## HfSe5 (Cmcm)
r2SCAN+rVV10 results
V/N: 26.0 Å3/atom

## URhPtAlSi (#129)
DFT (r2SCAN) results
V/N: 17.6 Å3/atom

## Sr2Cd17 (#166)
DFT (r2SCAN) results
V/N: 23.4 Å3/atom

## RuOCl2F (#71)
r2SCAN+rVV10 results
V/N: 20.2 Å3/atom

## SiONH (#9)
hybrid DFT (HSE06) results
V/N: 11.2 Å3/atom

## SrCuAs (P63/mmc)
r2SCAN+rVV10 results
V/N: 22.0 Å3/atom

## VCrReMn (P4/nmm)
DFT (r2SCAN) results
V/N: 13.4 Å3/atom

## Ba3MoO6 (P21/c)
DFT (r2SCAN) results
V/N: 16.9 Å3/atom